[r²SCAN, at 300 K] Sc3IrO6 (R-3): electron effective mass for density of states calculations = 8.62 m0, m*_DOS,h = 8.16 m0